Simulation summary

WC gives Ti3Se2O4 (space group C2) (remark: doubtful) a m_e* of 1.42 m0.
r2SCAN+D3(BJ) gives MgSnO2 (space group P4mm) (at 4 GPa) a m_e* of 1.17 m0.
DFT (LDA) predicts that Ge4S2SeTe (space group Pm) (under biaxial strain of -1% in the (001) plane) (remark: doubtful) has a m_e* of 0.26 m0.
PBE+D3 predicts that PbLi8O6 (space group R-3) (+2.25% [1-100]/[0001] shear strain) has a m_e* of 0.68 m0.
DFT (r2SCAN) gives SnWO5 (space group Pmn21) a m_e* of 0.66 m0.
DFT (PBE) gives SnZn2O4 (space group Pbam) (under biaxial strain of -0.5% in the (001) plane) a m_e* of 0.16 m0. When unstrained SnZn2O4 (Fd-3m) is measured, the electron mass is 0.23 m_e.
mBJ gives Zn7S4Se3 (space group R3m) a m_e* of 0.24 m0.
DFT (PBEsol) gives Zn4HgS5 (space group I-4m2) a m_e* of 0.12 m0.
LAK gives Sn2LaLiO6 (space group Pmm2) a m_e* of 0.28 m0.
GLLB-SC gives a 2D sheet of Sn3Se4S2 (+1% in-plane uniaxial strain perpendicular to the shortest lattice vector) a m_e* of 0.36 m0.
revPBE gives Y2MgTe4 (space group P-6m2) a m_e* of 1.06 m0.
DFT (r2SCAN) predicts that NASICON-type Sn2RbP3O12 has a m_e* of 0.52 m0.